Computed values

Task: estimate the mTASK result for tetragonal Sc4ZrPd5(110) surface (space group P4/mmm, tetragonal) (9.1 Å thick).
Answer: WF 2.95 eV

Q: What does r2SCAN give for trigonal AgCu2(11-20) surface (space group P-3m1, trigonal) (6.7 Å thick) (remark: doubtful)?
A: The WF is 4.24 eV.

Q: What does PBEsol give for the (100) surface of Pd5Ag4 (space group I4/mmm) (12.6 Å film)?
A: The WF is 4.69 eV.

Task: estimate the SOGGA result for cubic NaMoF6(001) surface (space group Fm-3m, cubic) (12.6 Å thick).
Answer: WF 5.27 eV